With r2SCAN, we obtain for a randomly substituted solid solution of Mg0.875V0.125S in No. 225 a mean magnitude of ms(V) inside atomic spheres of 2.45 Bohr magnetons.

With r²SCAN+U, we obtain for a randomly substituted solid solution of LaNi0.75Fe0.25O3 in No. 167 (remark: One of its two starts of the spins gave no result, and may have been far lower, so its energies are only upper limits) a mean magnitude of ms(Ni) inside atomic spheres of 1.30 Bohr magnetons, a mean magnitude of ms(Fe) inside atomic spheres of 3.68 Bohr magnetons and a mean magnitude of ms(O) inside atomic spheres of 0.05 Bohr magnetons.

Calculations on a randomly substituted solid solution of Cr0.25Ni0.75B in No. 63 with r2SCAN yield a mean magnitude of ms(Cr) inside atomic spheres of 0.84 Bohr magnetons.

With r²SCAN+rVV10, we obtain for a randomly substituted solid solution of Si0.75Cr0.25Se2 in No. 14 a mean magnitude of ms(Cr) inside atomic spheres of 2.23 Bohr magnetons.

Calculations on a randomly substituted solid solution of Mn0.25Ta0.75CoGe in No. 62 with r2SCAN yield a mean magnitude of ms(Mn) inside atomic spheres of 3.70 Bohr magnetons and a mean magnitude of ms(Co) inside atomic spheres of 0.74 Bohr magnetons.

With r2SCAN, we obtain for a random alloy of SrGd0.75Y1.25O4 in Pnma a mean magnitude of ms(Gd) inside atomic spheres of 6.84 Bohr magnetons.

Calculations on a randomly substituted solid solution of Cu2Hg0.5Mn0.5SiS4 in No. 31 with r2SCAN yield a mean magnitude of ms(Mn) inside atomic spheres of 4.19 Bohr magnetons.

Calculations on a random alloy of TiSc3Co4Ge7 in I4/mmm with r2SCAN yield a mean magnitude of ms(Ti) inside atomic spheres of 0.06 Bohr magnetons and a mean magnitude of ms(Co) inside atomic spheres of 0.68 Bohr magnetons.

Calculations on a randomly substituted solid solution of Bi1.917Cr0.083Te3 in No. 166 with r²SCAN+rVV10 yield a mean magnitude of ms(Cr) inside atomic spheres of 3.22 Bohr magnetons.

With r²SCAN+U, we obtain for a randomly substituted solid solution of GdTi0.625Ga0.375O3 in No. 62 a mean magnitude of ms(Gd) inside atomic spheres of 6.84 Bohr magnetons and a mean magnitude of ms(Ti) inside atomic spheres of 0.66 Bohr magnetons.

With r²SCAN+rVV10, we obtain for a randomly substituted solid solution of Hg0.867Pd0.133Se in No. 216 a mean magnitude of ms(Pd) inside atomic spheres of 0.17 Bohr magnetons.

With r²SCAN+U, we obtain for a randomly substituted solid solution of BaMo0.7Sn0.3(PO4)2 in No. 2 a mean magnitude of ms(Mo) inside atomic spheres of 1.11 Bohr magnetons.

With r2SCAN, we obtain for a random alloy of Gd0.25Y0.75TaO4 in C2/c a mean magnitude of ms(Gd) inside atomic spheres of 6.87 Bohr magnetons.

With r2SCAN, we obtain for a randomly substituted solid solution of Co0.5Rh1.5MnAl in No. 225 a mean magnitude of ms(Co) inside atomic spheres of 1.33 Bohr magnetons, a mean magnitude of ms(Rh) inside atomic spheres of 0.27 Bohr magnetons, a mean magnitude of ms(Mn) inside atomic spheres of 3.55 Bohr magnetons and a mean magnitude of ms(Al) inside atomic spheres of 0.07 Bohr magnetons.

Calculations on a randomly substituted solid solution of GdAl0.125Ga0.875O3 in No. 62 with r2SCAN yield a mean magnitude of ms(Gd) inside atomic spheres of 6.86 Bohr magnetons.

With r2SCAN, we obtain for a randomly substituted solid solution of Mg0.75V0.25S in No. 225 a mean magnitude of ms(V) inside atomic spheres of 2.42 Bohr magnetons.